Q: What does r2SCAN+rVV10 give for the Cu2ZnSiSSe3 (010) surface [Cm] (d_slab = 7.7 Å)?
A: The VBM depth below vacuum is 5.6 eV.

Task: estimate the LDA result for Se_{Te} in a sheet of WTe2 (with 12.5% selenium) (remark: doubtful).
Answer: VBM depth below vacuum 5.1 eV

Q: What does WC give for a (110)-oriented film of PbZrF6 (roughly 9 Å in thickness, outermost F sites occupied by H)?
A: The VBM depth below vacuum is 6.0 eV.

Task: estimate the HSE06 result for the LaCoN3 (100) surface [P-1] (d_slab = 16.2 Å).
Answer: VBM depth below vacuum 3.5 eV

Q: What does PBEsol give for the RbLiSe (100) surface [P4/nmm] (d_slab = 20.5 Å)?
A: The VBM depth below vacuum is 4.0 eV.

Task: estimate the HISS+SOC result for the BaMg2As2 (100) surface [I4/mmm] (d_slab = 4.3 Å).
Answer: VBM depth below vacuum 4.2 eV

Q: What does rVV10 give for a sheet of CdI2 [P-3m1] (2 layers)?
A: The VBM depth below vacuum is 6.4 eV.

Q: What does HSEsol+SOC give for an atomically thin sheet of SnAs [R3m] (2L)?
A: The VBM depth below vacuum is 5.2 eV.

Task: estimate the HSE06 result for the MgCdSSe (110) surface [P4/mmm] (d_slab = 10.9 Å).
Answer: VBM depth below vacuum 5.4 eV

Q: What does PBEsol give for the Na2ZnPH (010) surface [P2_1/m] (d_slab = 9.9 Å)?
A: The VBM depth below vacuum is 4.0 eV.

Task: estimate the r2SCAN result for the Cd5Se3Te2 (010) surface [R3m] (d_slab = 8.8 Å).
Answer: VBM depth below vacuum 5.8 eV

Task: estimate the TM result for the ZrTi2Pt3Si3 (11-20) surface [P3m1] (d_slab = 8.4 Å).
Answer: VBM depth below vacuum 4.1 eV

Task: estimate the r2SCAN+D3(BJ)-ATM+SOC result for the LiBa2AgP2 (11-20) surface [P-6m2] (d_slab = 11.1 Å).
Answer: VBM depth below vacuum 3.3 eV

Task: estimate the BLYP result for the (100) surface of Cu2GeSSe2 [Cmc21] (17.3 Å film).
Answer: VBM depth below vacuum 4.5 eV

Task: estimate the r2SCAN+D3(BJ) result for a sheet of YBr3 [R-3] (1 layer).
Answer: VBM depth below vacuum 7.9 eV

Q: What does HSE06 give for the CdCo2F6 (10-10) surface [P-31m] (d_slab = 13.4 Å)?
A: The VBM depth below vacuum is 7.2 eV.

Q: What does PBEsol give for the Pb3S2Se (010) surface [P2_1/m] (d_slab = 8.4 Å)?
A: The VBM depth below vacuum is 4.6 eV.

Q: What does LDA give for neutral Te_{Zr} in a sheet of ZrTeS4 (36 atoms per supercell)?
A: The VBM depth below vacuum is 6.4 eV.

Task: estimate the PBEsol result for the MgZn2Se2Te (100) surface [Imm2] (d_slab = 6.2 Å).
Answer: VBM depth below vacuum 5.6 eV

Q: What does SCAN+rVV10 give for the (111) surface of Rb2PdI6 [Fm-3m] (19.1 Å film)?
A: The VBM depth below vacuum is 5.7 eV.

Task: estimate the PBEsol result for the BaCaZnAs2 (110) surface [Cmc2_1] (d_slab = 4.2 Å).
Answer: VBM depth below vacuum 3.3 eV

Task: estimate the r2SCAN result for the InAl2NAs2 (11-20) surface [P3m1] (d_slab = 3.9 Å).
Answer: VBM depth below vacuum 5.5 eV

Task: estimate the PBEsol result for an atomically thin sheet of Ge2STe (remark: doubtful).
Answer: VBM depth below vacuum 4.3 eV

Task: estimate the r2SCAN result for the (100) surface of LiAuS2 [C2/m] (13.4 Å film).
Answer: VBM depth below vacuum 6.2 eV